Compound	Space group	System	Method	Remark	Result
Sr3RuFe2Se9	P-3m1	-	HSE06	doubtful	total magnetic moment per atom 0.37 μB per atom
Fr₂PdF₆	Fm-3m, cubic	-	PET-MAD-S 1.6 (machine-learned potential)	-	Hill-averaged shear modulus G_H 17.47 GPa; isotropic Young's modulus in the Voigt–Reuss–Hill (VRH) scheme 44.82 GPa; elastic stiffness coefficient c11 50.76 GPa; elastic stiffness coefficient c12 26.19 GPa; elastic stiffness coefficient c44 22.12 GPa; ν_H 0.283
BaSb	P6₃/mmc, hexagonal	-	PBEsol	-	DOS within ~0.2 eV of E_F 1.150 states/eV per atom; avg. Fermi velocity v_F 3.371 10⁵ m/s; E − E(P-62m) 340.0 meV atom⁻¹
CoAu3Ta4	P-3m1	-	LDA	-	formation enthalpy 0.43 eV per atom
Ta₃Co₅	Cmmm, orthorhombic	-	EAM (force field)	doubtful: it relaxed to a cell whose proportions differ from the given one's by over 8%	cell volume per atom 13.1 Å^3/atom
SrMg₄O₅	C2/m, monoclinic	+4.5% biaxial strain in the (001) plane, other dimensions held	HSE06	-	calculated electronic band gap 4.45 eV
ordered Hg₀.₂₅Cd₀.₇₅Se₀.₅Te₀.₅	R3m, rhombohedral	-	MACE-MPA-0 (machine-learned potential)	-	lowest zone-centre optic mode frequency (negative when imaginary) 21.82 cm^-1
La4AgAuSn4	Cm	-	PET-OMAD-S (machine-learned potential)	-	formation enthalpy -0.81 eV per atom